{"formula": "orthorhombic CaHf₂N₃", "sg": "Immm, orthorhombic", "xc": "r2SCAN", "second-order elastic constant C44 [GPa]": 122, "second-order elastic constant C55 [GPa]": 17.2, "second-order elastic constant C66 [GPa]": 112}
{"formula": "cubic NiPt(CN)₆", "sg": "Fm3̄m, cubic", "xc": "r2SCAN", "second-order elastic constant C11 [GPa]": 139, "second-order elastic constant C12 [GPa]": 24.5, "second-order elastic constant C44 [GPa]": 6.4}